First-principles data

With r²SCAN, we obtain for NaRh<sub>2</sub>B<sub>2</sub> (P6<sub>2</sub>22) a magnetic moment per atom of 0.0 μ_B/atom.
Calculations on Lu<sub>2</sub>HfO<sub>5</sub> (P-1) with r²SCAN yield a magnetic moment per atom of 0.0 μ_B/atom.
With r²SCAN, we obtain for CsCu<sub>4</sub>S<sub>4</sub>I (Cmmm) a magnetic moment per atom of 0.0 μ_B/atom.
With r²SCAN, we obtain for ZrTi<sub>2</sub>Ni<sub>9</sub> (R-3m) a magnetic moment per atom of 0.0 μ_B/atom.
With r²SCAN, we obtain for UCo<sub>2</sub>Ge<sub>2</sub> (C2/m) a magnetic moment per atom of 0.0 μ_B/atom.
With r²SCAN, we obtain for K<sub>2</sub>COS<sub>2</sub>·2H<sub>2</sub>O (P1) a magnetic moment per atom of 0.0 μ_B/atom.
With r²SCAN, we obtain for CsLi2NbS4 (I-42m) a magnetic moment per atom of 0.0 μ_B/atom.
Calculations on TlTaN<sub>2</sub> (R-3m) with r2SCAN+rVV10 yield a magnetic moment per atom of 0.0 μ_B/atom.